Computed values

Crystal & Symmetry & Method & Theoretical band gap E$_{g}$ [eV] \\
\hline
In$_{2}$BAlN$_{4}$ & #82 & PBE0+D4 & 3.2 \\